crystal	space group	case	theory	vertical distance of oxygen above the slab's uppermost atom [Å]	shortest O(ads)–Al interatomic distance [Å]	shortest O(ads)–Ni interatomic distance [Å]
nickel monoaluminide	Pm-3m	unsupported 1.21-nm-thick nanosheet with (110) faces, made, 6 layers of atoms, upper face decorated with ordered oxygen adatoms at an areal density of 8.6 nm⁻²	r2SCAN	0.79	1.77	1.94